DFT results

crystal  symmetry  functional  remark  bulk modulus K [GPa]
C7Sn  Cm, #8  GFN1-xTB (tight binding)  doubtful: it relaxed to a cell whose proportions differ from the given one's by over 8%  141
Cr3Fe3Ir2  P-6m2, #187  SevenNet-l3i5 (machine-learned potential)  -  171
RuBi2  Pnnm  rev-vdW-DF2  -  91
TaV3O8  Cmmm  PET-OMat-S (machine-learned potential)  -  221